DFT results

Within HSE06-D3(BJ)//r²SCAN+rVV10, the reaction WF6 → WF5* + F* at a full inhibitor layer of bis(dimethylamino)dimethylsilane (bound by SiMe2(NMe2)2 + H* → SiC4H12N* + C2H7N; 2.1 per nm²) on a-SiO2 slab with 4.1 surface OH per nm² (lateral cell area: 1.45 nm²) (remark: not checked against measurements; an unconfirmed saddle; one patch of a glass that a learned potential made; the slab has a lower form) is found to have an energy of the transition state with respect to the separated reactants of 1.28 eV, an E_TS − E_IS, with the adsorbed state as initial state (IS) of 1.74 eV and a ΔE_TS = E_TS(with inhibitor) − E_TS(without inhibitor), best site on each surface of 0.85 eV.

Within rev-vdW-DF2//r²SCAN+rVV10, the reaction Hf(NMe2)4 → C8H23HfN4* + H* (by C-H scission, on the surface's metal atoms; Hf(NMe2)4 = tetrakis(dimethylamido)hafnium) on Mo(110)-(2×1)-O (0.5 ML, threefold hollow sites) (lateral cell area: 1.12 nm²) (remark: r2SCAN+rVV10 missed its lab check on barriers; a lower path may exist; crowded by its periodic images; other bonds change too) is found to have an energy of the transition state with respect to the separated reactants of -2.02 eV.

The reaction AlMe3 → C3H8Al* + H* (by C-H scission; AlMe3 = trimethylaluminium) at a full inhibitor layer of butanethiol (bound by BuSH → C4H9* + S* + ½ H2; 2.7 per nm²) on bare tungsten(110) (lateral cell area: 1.48 nm²) was studied in r²SCAN+rVV10 (remark: not checked against measurements; the inhibitors move aside, over an unknown barrier), where its energy of the transition state with respect to the separated reactants equals 0.30 eV, its E_TS − E_IS, with the adsorbed state as initial state (IS) equals 1.27 eV, its ΔE_TS = E_TS(with inhibitor) − E_TS(without inhibitor), best site on each surface equals 2.12 eV and its reaction energy from the separated reactants to the adsorbed products equals -1.35 eV.

Within rev-vdW-DF2//r²SCAN+rVV10, the reaction RuCp2 → C10H9Ru* + H* (by C-H scission, on the surface's metal atoms; RuCp2 = bis(cyclopentadienyl)ruthenium) at a full inhibitor layer of pyridine (bound by pyridine → C5H4N* + ½ H2; 4.5 per nm²) on clean (100)-oriented TiN surface (lateral cell area: 1.78 nm²) (remark: not checked against measurements; from a constrained structure, not a true saddle; other bonds change too) is found to have an energy of the transition state with respect to the separated reactants of 4.24 eV, an E_TS − E_IS, with the adsorbed state as initial state (IS) of 4.78 eV and a ΔE_TS = E_TS(with inhibitor) − E_TS(without inhibitor), best site on each surface of 3.41 eV.

Within optB88-vdW//r²SCAN+rVV10, the reaction Ru(EtCp)2 → Ru(EtCp)* + EtCp* (Ru(EtCp)2 = bis(ethylcyclopentadienyl)ruthenium) at a full inhibitor layer of benzenethiol (bound by PhSH → C6H5S* + ½ H2; 5.4 per nm²), less one molecule per cell, on bare Cu(111) (1.48 nm² cell) (remark: not checked against measurements; a surface atom is drawn up, over an unknown barrier; from a constrained structure, not a true saddle) is found to have an energy of the transition state with respect to the separated reactants of 2.82 eV, an E_TS − E_IS, with the adsorbed state as initial state (IS) of 3.57 eV and a ΔE_TS = E_TS(with inhibitor) − E_TS(without inhibitor), best site on each surface of 3.05 eV.

The reaction N-H* + Ru(cymene)(chd) → N-Ru(cymene)(chd·H)* (Ru(cymene)(chd) = (1,3-cyclohexadiene)(p-cymene)ruthenium) at a full inhibitor layer of acetylacetone (enol) (bound by Hacac + NH2* → C5H7O2* + NH3; 3.4 per nm²) on non-crystalline Si3N4 with 4.3 surface NH2 and 4.3 surface NH per square nanometer (lateral cell area: 1.16 nm²) was studied in optB88-vdW//r²SCAN+rVV10 (remark: not checked against measurements; from a constrained structure, not a true saddle; its edge-sharing tetrahedra may be unusually reactive; one patch of a glass that a learned potential made; the slab has a lower form), where its energy of the transition state with respect to the separated reactants equals 4.96 eV, its E_TS − E_IS, with the adsorbed state as initial state (IS) equals 6.09 eV and its ΔE_TS = E_TS(with inhibitor) − E_TS(without inhibitor), best site on each surface equals 4.67 eV.

The reaction SiH2(g) + H* → SiH3* (insertion in a surface bond) at a surface C atom at a step's edge on H-covered 4H-SiC(0001) surface with steps one bilayer high (2.62 nm² slab cell) was studied in r²SCAN+rVV10 (remark: not checked against measurements; a barrierless path may exist; a structure isn't fully relaxed), where its E_TS − E(separated reactants) equals 0.31 eV.

The reaction O-[C3H9Si]* + MoCl5 → O-MoCl4* + [C3H9Si]Cl at a full inhibitor layer of (dimethylamino)trimethylsilane (bound by SiMe3(NMe2) + H* → SiC3H9* + C2H7N; 2.7 per nm²) on a-Al2O3 slab with 7.2 surface OH per nm² (lateral cell area: 1.11 nm²) was studied in HSE06-D3(BJ)//r²SCAN+rVV10 (remark: not checked against measurements; one patch of a glass that a learned potential made; the slab has a lower form), where its energy of the transition state with respect to the separated reactants equals 0.61 eV, its E_TS − E_IS, with the adsorbed state as initial state (IS) equals 1.44 eV, its reaction energy from the separated reactants to the adsorbed products equals -1.47 eV and its overall reaction energy, separated reactants to separated products equals -0.90 eV.

Within r²SCAN+rVV10, the reaction Ti-O + H2O → Ti-OH + H-O of one molecule with one Ti-O bond in TiSi2O6 in non-crystalline form (at a representative 1.79 Å Ti–O bond, with the attacked Ti coordinated by 4 O, and the leaving O by 1 Si and 1 Ti at 165° to that bond) (remark: barely checked against measurements; a learned potential made the glass; other bonds change too; probably about 0.2 eV too low, to judge by coupled cluster on molecules; the search is unsure in glasses with a metal; the attacked bond doesn't fully break; counted from a lower form of the glass) is found to have a TS energy (relative to the isolated molecule and bare glass) of 0.39 eV.

The reaction Si-O + NH3 → Si-NH2 + H-O of one molecule with one Si-O bond in amorphous silicon oxycarbide with 9% C and no H (modelled as Si42C10O64) (at one 1.67 Å bond picked for a low transition state, with the attacked Si bonded to 4 O, and the leaving O to 2 Si at an angle of 158° to the bond) was studied in r²SCAN+rVV10 (remark: barely checked against measurements; the glass is a bond-switching model; probably about 0.2 eV too low, to judge by coupled cluster on molecules), where its TS energy (relative to the isolated molecule and bare glass) equals -0.41 eV.

Within r²SCAN+rVV10, the reaction Si-N + H2O → Si-OH + H-N of one molecule with one Si-N bond in amorphous silicon nitride with 20 at.% incorporated H (SiN:H, simulated as Si44N62H26) (single typical site: bond length 1.71 Å, Si under attack with 4 N neighbors, departing N with 3 Si neighbors and angles to the bond of 111° and 131°) (remark: barely checked against measurements; the glass is a bond-switching model; other bonds change too; probably about 0.2 eV too low, to judge by coupled cluster on molecules; the attacked bond doesn't fully break) is found to have a TS energy (relative to the isolated molecule and bare glass) of 1.93 eV and an activation energy relative to the molecule's lowest-energy state next to the bond of 1.52 eV.

Within rev-vdW-DF2//r²SCAN+rVV10, the reaction [C2H3O2]* + Ru(tmm)(CO)3 → [C2H3O2]Ru(tmm)(CO)2* + CO (Ru(tmm)(CO)3 = tricarbonyl(trimethylenemethane)ruthenium) at a full inhibitor layer of acetic acid (bound by AcOH + OH* → C2H3O2* + H2O; 6.7 per nm²) on a-HfO2 slab with 6.7 surface OH per nm² (lateral cell area: 1.19 nm²) (remark: not checked against measurements; an unconfirmed saddle; one patch of a glass that a learned potential made) is found to have an energy of the transition state with respect to the separated reactants of 1.34 eV and an E_TS − E_IS, with the adsorbed state as initial state (IS) of 1.90 eV.

Within rev-vdW-DF2//r²SCAN+rVV10, the reaction O-H* + MoO2Cl2 → O-MoO2Cl* + HCl at a full inhibitor layer of ethanol (bound by EtOH + OH* → C2H5O* + H2O; 4.7 per nm²), less one molecule per cell, on a-Ta2O5 slab with 4.7 surface OH per nm² (lateral cell area: 1.27 nm²) (remark: not checked against measurements; from a constrained structure, not a true saddle; one patch of a glass that a learned potential made; the products lie above the transition state; the slab has a lower form) is found to have an energy of the transition state with respect to the separated reactants of -0.48 eV and a ΔE_TS = E_TS(with inhibitor) − E_TS(without inhibitor), best site on each surface of 0.66 eV.

Within PBE0-D3(BJ) on r²SCAN+rVV10 geometries, the reaction Si-CH3 + NH3 → Si-NH2 + CH4 of one molecule with one Si-CH3 bond in carbon-doped oxide (SiCOH) with two CH3 for every three Si (amorphous Si27C18O45H54 model) (for one representative 1.84 Å Si–C bond, attacked Si coordinated by 3 O and 1 C, leaving C by 3 H and 1 Si, at 109°, 111° and 113° to the breaking bond) (remark: barely checked against measurements; the glass is a bond-switching model; probably about 0.2 eV too low, to judge by coupled cluster on molecules) is found to have a TS energy (relative to the isolated molecule and bare glass) of 2.30 eV and an activation energy relative to the molecule's lowest-energy state next to the bond of 2.57 eV.

The reaction Ta(NMe2)5 → Ta(NMe2)4* + NMe2* (Ta(NMe2)5 = pentakis(dimethylamido)tantalum) at a full inhibitor layer of acetic acid (bound by AcOH → C2H3O2* + ½ H2; 7.6 per nm²), less one molecule per cell, on bare ruthenium(0001) (lateral cell area: 1.57 nm²) was studied in r²SCAN+rVV10 (remark: not checked against measurements; a surface atom is drawn up, over an unknown barrier; from a constrained structure, not a true saddle), where its energy of the transition state with respect to the separated reactants equals 6.28 eV, its E_TS − E_IS, with the adsorbed state as initial state (IS) equals 6.90 eV and its ΔE_TS = E_TS(with inhibitor) − E_TS(without inhibitor), best site on each surface equals 8.60 eV.

Within rev-vdW-DF2 on r²SCAN+rVV10 geometries, the reaction Si-O + HBr → Si-Br + H-O of one molecule with one Si-O bond in phosphosilicate glass with one P to eight Si (modelled as Si32P4O74) (at one 1.63 Å bond picked for a low product, with the attacked Si bonded to 4 O, and the leaving O to 2 Si at an angle of 137° to the bond) (remark: barely checked against measurements; the glass is a bond-switching model; probably about 0.2 eV too low, to judge by coupled cluster on molecules) is found to have a TS energy (relative to the isolated molecule and bare glass) of 2.20 eV and an activation energy relative to the molecule's lowest-energy state next to the bond of 2.61 eV.